First-principles data

HSE06-D3(BJ)//r²SCAN+rVV10 gives the reaction O-H* + O-Ti(OtBu)3* → (O)2Ti(OtBu)2* + tBuOH (later ligand exchange; following O-H* + Ti(OtBu)4 → O-Ti(OtBu)3* + tBuOH; the grafted Ti is bonded to one O and one OH of the surface) on OH-terminated anatase TiO<sub>2</sub>(001) with 4.7 terminal OH groups per nm² (1.28 nm² cell) (remark: r2SCAN+rVV10 missed its lab check on barriers) an activation energy of 0.20 eV and a reverse activation barrier measured from the adsorbed final state of 0.06 eV. HSE gives N_O near the SiO<sub>2</sub>/Al<sub>0.25</sub>Ga<sub>0.75</sub>N heterointerface on the polar faces (5.6 Å into the amorphous SiO2 from interface 1, the metal face, (0001), of Al0.25Ga0.75N against SiO2, at a site bonded to 2 Si) (remark: one site in one model; this method missed its lab check) an isotropic 14N hyperfine splitting constant of the atom bearing the most spin density, in the 0 charge state of 29.9 MHz. LDA predicts that (Sc, V) co-doped rutile TiO<sub>2</sub> with 1 Sc and 1 V on Ti sites in 16 formula units (lowest arrangement found, stress-free, space group Cm, the ideal rutile cell's axes a ≤ b) (remark: not checked against measurements) has an a-axis lattice constant of 4.561 angstrom, a unit cell parameter b of 4.561 angstrom, a c-axis lattice constant of 2.927 angstrom, a cell volume per formula unit of 30.44 Å³ and a largest deviation of α, β or γ from 90° of 0.2 °. HSE06-D3(BJ)//r²SCAN+rVV10 gives the etch step (*Si)2(*SiH)Si(NH2) + HF(g) + HF(g) → (*Si)2SiF(NH2) + *SiH2 + HF(g) (HF breaking the Si-Si dimer bond, with a second HF as the proton's relay) on Si(100)-(2×1) saturated with coadsorbed NH<sub>2</sub> and H (one of each per dimer, NH<sub>2</sub> in a same-side arrangement along the row) (1.18 nm² cell) (remark: not checked against measurements) a combined adsorption energy E<sub>ads</sub> of both molecules in the pre-reaction complex (negative if favourable) of -1.55 eV, a reaction energy from separated reactants to separated products of -1.32 eV, a net energy change from separated reactants to separated products at the best site located of -1.38 eV, an energy change on forming the adsorbed products from the separated reactants of -1.75 eV and a desorption energy E<sub>des</sub> of the volatile product of 0.44 eV. r²SCAN gives lithium fluoride (LiF) [Fm-3m] (in shear on (110) along [1-10], other stresses relaxed) (remark: past the first instability in r2SCAN) a min. phonon freq. (14% shear strain, small-supercell q-points, excl. Γ acoustic modes, imaginary if < 0) of -3.20 THz and a min. phonon freq. (21% shear strain, small-supercell q-points, excl. Γ acoustic modes, imaginary if < 0) of -5.58 THz. ωB97M-V/SMD//B3LYP-D4 predicts that the transition state in the aqueous oxidation of the Ge-H bond of GeH2(SiH3)-H (a cluster model of SiGe) by H2O2 with HCl (3 further explicit waters, etchant at 1 mol/L, its parts already together, one-step oxidation; at this point: Ge-O forms, H-O forms, Ge-H breaks and O-O breaks) (remark: probably too high, as this functional overestimates saddles with a long O-O bond) has a Ge-H Wiberg bond order (bond to the leaving group) of 0.69, a partial charge on the central Ge from IAO population analysis of 0.30 e, a charge of the departing H atom in the intrinsic atomic orbital basis of -0.01 e and a bond order (Wiberg) of the nascent Ge–O bond of 0.11. r²SCAN+rVV10 predicts that RuCpEt(CO)2 adsorbed on bare Cu(111) (coverage 1.14 per nm², intact) has a surface preparation energy (distortion to the adsorption geometry) of 0.12 eV, a molecular deformation energy on adsorption of 1.79 eV, an interaction energy (E<sub>int</sub>) of the distorted fragments, adsorbate and surface of -2.75 eV and a non-local van der Waals contribution to the adsorption energy of -0.92 eV. HSE06 ΔSCF on r²SCAN+rVV10 geometries predicts that a C atom (bonded to 3 H and In; C-In 2.19 Å) of intact adsorbed InMe3 on amorphous HfO2 with 6.7 F per nm² (coverage 0.84 per nm²) (remark: its lab check passed, but had no case like this; one small patch, and a learned potential made the glass; the surface is metastable, as it has a lower form) has a BE(C 1s) relative to E<sub>vac</sub> of the surface prior to adsorption (single-line experimental calibration) of 289.23 eV. HSE predicts that Zn_Si defect near the interface between amorphous SiO<sub>2</sub> and the amorphous InGaZnO<sub>4</sub> beneath it (1.0 Å into the amorphous SiO2 from interface 1, at a site bonded to 4 O) (remark: one site in one model) has a spin-only total magnetic moment of the supercell, charge state 0 of 2 μB, a shortest bond distance from the Zn atom, to a neighbouring O, charge state 0 of 1.896 angstrom, an IAO-based partial atomic charge on Zn at total charge 0 of 1.55 e and a Hirshfeld spin moment of the O atom carrying the most spin, charge state 0 of 0.78 μB. r²SCAN on HSE06 geometries predicts that a strontium-for-hafnium substitution adjacent to a carbon-for-oxygen substitution in ordered Hf<sub>0.5</sub>Zr<sub>0.5</sub>O<sub>2</sub> [Pc] (polar orthorhombic phase, Hf and Zr in alternate (001) planes, charge +1, spin 1/2, on the O site with 2 Hf and 2 Zr at a mean 2.19 Å, about C1 symmetry, nucleus: Sr with 7 O at 2.26 to 3.08 Å, part of the defect, 3.13 Å from the atom with the most spin) (remark: this charge is never the stable one) has a ⁸⁷Sr quadrupolar coupling constant C<sub>Q</sub> of 105 MHz and a site spin magnetisation (Voronoi-cell integration) of -0.002 electrons. rev-vdW-DF2 predicts that the band of the O-H stretch of OH bonded to Ga (one mode per cell) at the reacting site after the step O-H* + SiMe3(NMe2) → O-SiMe3* + HNMe2 on amorphous InGaZnO<sub>4</sub> with a surface OH density of 6.9 nm⁻² (1.2 nm² cell) (remark: one small patch, and a learned potential made the glass; the product may have lower forms) has a bond length averaged over the stretching bonds of 0.974 angstrom. DD-r²SCAN gives interstitial oxygen adjacent to a sulfur-for-carbon substitution in 4H-silicon carbide [P6<sub>3</sub>mc] (in its lowest form at each charge) (remark: not checked against measurements) a V<sub>rel</sub> (q = 0) of 17.9 Å³, a biaxial strain coefficient of the formation energy, (001) plane, tensile strain positive, charge state q = 0 of -488 meV/%, a strain sensitivity of the defect formation energy under [100] uniaxial tensile stress, signed minimum over orientations (q = 0) of -209 meV/% and a rate of change of the formation energy with uniaxial-stress tensile strain along [100], q = 0, highest value over orientations of -166 meV/%. GGA-PBEsol gives Ga-doped antipolar orthorhombic Pbca ZrO<sub>2</sub> with 6.25% Ga on the cation sites and 1.56% charge-compensating O vacancies on the O sites (clamped to the polar phase's (001) plane at +2% biaxial strain, in its own lowest orientation, one quasi-random Zr30Ga2O63 cell) (remark: not checked against measurements) a theoretical band gap (counting any defect levels) of 3.54 eV. r²SCAN on HSE06 geometries predicts that interstitial platinum in α-alumina [R-3c] (charge -1, spin 1/2, about C1 symmetry, nucleus: Al with 5 O at 1.84 to 1.94 Å, 2.29 Å from the atom with the most spin) (remark: this charge is never the stable one) has a ²⁷Al nuclear quadrupole coupling constant (NQCC) of -11.8 MHz and a site spin magnetisation (Voronoi-cell integration) of 0.073 electrons. GGA-PBEsol gives the band of the rock of CH3 bonded to N (the 3rd highest in wavenumber of 3 such; 2 modes per cell) at the reacting site after the step N-H* + Mo(NtBu)2(NMe2)2 → N-Mo(NtBu)2(NMe2)* + HNMe2 on β-Si<sub>3</sub>N<sub>4</sub>(0001) (NH<sub>2</sub>: 6.0 nm⁻², NH: 6.0 nm⁻²) (1.5 nm² cell) (remark: not checked against measurements; the product may have lower forms) an I<sub>IR</sub> per cell (E ⊥ surface) of 0.2 km/mol. RPBE on r²SCAN+rVV10 geometries predicts that a shorted capacitor of wurtzite Al0.67Sc0.33N (0001) between Ti-ended TiN(111) electrodes (8 cation planes thick, ordered alloy with zigzag chains of the rarer cation, rock-salt TiN strained to fit the film, single domain, with Al in place of the metal of the electrode's first plane at its top interface, polarized toward the top interface) (remark: the same calculation in HSE06 missed its lab check; the electrode is strained by up to 5.6%) has a Schottky barrier for electrons Φ<sub>Bn</sub> (P away from the contact) of 0.57 eV, an E<sub>C</sub> − E<sub>F</sub> at the interface that the polarisation points towards of 1.46 eV, a φ<sub>Bp</sub> at the interface where P points from the electrode into the film of 2.47 eV and a Φ<sub>p</sub> (P pointing toward the interface) of 1.58 eV. r²SCAN predicts that an O atom (bonded to 3 Ga; 3.12 Å from the defect) at interstitial H (charge -1; as H on metal; nearest metals Ga at 1.7 Å, Ga at 1.8 Å, Ga at 2.7 Å, Ga at 3.2 Å and Ga at 3.2 Å) in amorphous In-Ga mixed oxide with a molar In-to-Ga ratio of 1:5 (remark: not checked against measurements; a learned potential made the glass; usually not the lowest form at this charge; without the cell's charged background, about 0.2 eV higher per unit of positive charge; with the core hole its sign may differ) has an initial-state O 1s core-level binding energy shift relative to the O average in the defect-free film of -0.15 eV and an initial-state oxygen 1s core-electron binding energy minus that of the same atom without the defect of 0.07 eV. r²SCAN gives an O atom (bonded to 4 Zn; 2.85 Å from the defect) at interstitial H (charge -1; as H on metal; nearest metals Zn at 1.9 Å, In at 1.9 Å, Zn at 1.9 Å, Zn at 3.2 Å and Zn at 3.2 Å) in amorphous In-Zn oxide (In:Zn = 1:2) (remark: not checked against measurements; a learned potential made the glass; usually not the lowest form at this charge; includes a lasting rearrangement of the glass; without the cell's charged background, about 0.2 eV higher per unit of positive charge; with the core hole its sign may differ) an initial-state O 1s core-level binding energy shift relative to the O average in the defect-free film of 0.24 eV and an initial-state oxygen 1s core-electron binding energy minus that of the same atom without the defect of 0.17 eV. r²SCAN gives vacancy-compensated Ho-doped Pca2₁ Hf<sub>0.5</sub>Zr<sub>0.5</sub>O<sub>2</sub>, Ho on 12.5% of cation sites and vacancies on 3.12% of O sites (stress-free, one quasi-random Hf14Zr14Ho4O62 cell) (remark: not checked against measurements) a one third of the trace of the optical dielectric tensor of 4.72. r²SCAN+rVV10 gives the reaction Si-O + HCl → Si-Cl + H-O of one molecule with one Si-O bond in densified amorphous SiO2 (at one 1.65 Å bond picked for a low product, with the attacked Si bonded to 4 O, and the leaving O to 2 Si at an angle of 123° to the bond, before the molecule comes) (remark: the glass is a bond-switching model) a partial charge of the attacked silicon from Bader analysis of 3.26 e and a Bader charge q(O) of the leaving atom of -1.62 e. r²SCAN-D4//ωB97X-D3(BJ) gives the reactant complex of the gas-phase ligand exchange ScBr3 + SiCl4 → ScBr2Cl + SiBrCl3 (singlet) (remark: not checked against measurements) a H(298 K) − ΣH(free reactants, 298 K) of -50.6 kJ/mol. r²SCAN+rVV10//rev-vdW-DF2 predicts that the reaction SiH2I2* → SiH2I* + I* on Co/Si-terminated CoSi(100) precovered with 20.5 Co per nm² (1.17 nm² cell) (remark: the same calculation in rev-vdW-DF2 missed its lab check on clean surfaces' barriers; the energy of spin polarization is rev-vdW-DF2's; an adsorbed state may be short-lived; it may split as it lands; the slab's lower magnetic state isn't used; further bonds break past the saddle) has a barrier height from the adsorbed reactant to the transition state of 0.09 eV. LC-ωPBE-D3(BJ)/SMD//B3LYP-D4 gives wet-chemical oxidation of the Si-Si bond in the silicon model cluster SiH<sub>3</sub>-SiH<sub>3</sub> by aqueous H<sub>2</sub>O<sub>2</sub> (6 further explicit waters, etchant at 1 mol/L, multistep oxidation) (remark: this method missed its lab check) an effective activation Gibbs energy at 25 °C (maximum rise above the lowest preceding minimum, reactants included) of 152.8 kJ/mol and a base-10 logarithm of the per-bond Eyring rate in s⁻¹ at 25 °C and an etchant concentration of 1 mol L⁻¹ of -14.0. HSE predicts that Er on B's site in BN [F-43m] (remark: not converged with the cell's size) has a ZPL (e⁻ capture at q = +1) of 5.55 eV, a d<sub>FC</sub> (electron capture, initial charge state +1) of 0.68 eV, a ⟨ħω⟩ (e⁻ capture, initial q = +1) of 96 meV, a classical electron capture barrier ΔE<sub>b</sub> (initial charge +1) of 8.77 eV, a luminescence band maximum for radiative capture of an electron by the defect with charge +1 of 4.87 eV and a luminescence band width at room temperature for capture of an electron by the defect with charge +1 of 0.61 eV. r²SCAN+rVV10 gives tetragonal ZrO<sub>2</sub>:S (P42/nmc), 1.56% anion-site substitution (stress-free, Zr32O63S cell) (remark: the tetragonal cell is distorted, and is tetragonal only on average) an ECN(Zr) of 6.4, a mean bond length at Zr sites of 2.147 angstrom, an ECN(O) of 3.2, a mean bond length at O sites of 2.146 angstrom, an ECN(S) of 3.8 and a mean bond length at S sites of 2.485 angstrom. r²SCAN-D4/SMD//B3LYP-D4 gives hydrolytic cleavage of the Si-O linkage of Si(CH<sub>2</sub>SiH<sub>3</sub>)(OH)<sub>2</sub>-OSiH<sub>3</sub> by water, assisted by H<sub>3</sub>PO<sub>4</sub>(aq) (cluster model, low-k film or silane monolayer) (3 further explicit waters, etchant at 1 mol/L, associative path) (remark: this method missed its lab check; in ωB97M-V/SMD it lies below a neighboring minimum, so is no barrier from that side) a first transition-state Gibbs energy referenced to infinitely separated reactants (silicon–oxygen bond formation and 3 hydrogen transfers, 25 °C) of 85.8 kJ/mol and a ΔG<sub>TS2</sub> (Si-O breaking + H transfer, T = 25 °C, relative to the free reactants) of 79.4 kJ/mol. r²SCAN predicts that an O atom (bonded to 2 In and 1 Zn; 2.75 Å from the defect) at interstitial H (charge -1; as H on metal; nearest metals In at 1.9 Å, In at 2.5 Å, In at 2.5 Å, Zn at 2.5 Å and Ga at 2.7 Å) in amorphous In-Ga-Zn oxide (In:Ga:Zn = 2:1:3) (remark: such values missed their lab check; a learned potential made the glass; usually not the lowest form at this charge) has a NQCC C_Q for ¹⁷O of 3.98 MHz and an electric field gradient asymmetry parameter of 0.66. r²SCAN predicts that the (100) surface of Cu3Sn [Pmmn] (D0a structure, axes b < c < a, 16.4 Å slab, with a stepped cut in a cell of 4.28 × 9.56 Å, for the Cu atom 1.05 Å below the outermost atom) has a q<sub>Bader</sub> of -0.10 e and a d<sub>min</sub>(Cu-Cu) of 2.408 angstrom. LDA gives cation–anion codoped Pca2₁ HfO<sub>2</sub> (Gd on 12.5% of cation sites, F on 6.25% of anion sites) (stress-free, one quasi-random Hf28Gd4O60F4 cell) (remark: not checked against measurements) a B<sub>VRH</sub> of 228 GPa and an isotropic aggregate shear modulus, (G<sub>V</sub> + G<sub>R</sub>)/2 of 106 GPa. optB88-vdW//rev-vdW-DF2 predicts that Co(iPr-amd)2 adsorbed on Si-terminated CoSi2(111) precovered with 0.7 iPr-amd per nm² (1.49 nm² cell, iPr-amd: N,N'-diisopropylacetamidinate) (remark: the same calculation in rev-vdW-DF2 missed its lab check on clean surfaces) has a binding energy to the surface (negative if bound) of -1.95 eV. RPBE-D3//r²SCAN+rVV10 predicts that AlMe2(OiPr) adsorbed on bare GaN(10-10) (coverage 1.01 per nm², intact) (remark: not checked against measurements; counts from the monomer, though the vapour can be largely dimers; at best metastable, as a reacted form is lower in r2SCAN+rVV10) has a ΔE<sub>ads</sub> (negative means binding) of -3.04 eV. PBEsol ΔSCF on r²SCAN+rVV10 geometries gives an F atom (in C4F4; bonded to C; F-C 1.30 Å) of reacted hexafluorobutadiene (split into C4F4 (on O and Zr) and 2 × F (on Zr)) on bare monoclinic ZrO2(-111) (coverage 0.75 per nm²) (remark: not checked against measurements; other products may be lower) a core-level F 1s binding-energy shift relative to F bonded to C in gaseous C<sub>4</sub>F<sub>6</sub>, F-C 1.31 Å of -1.51 eV.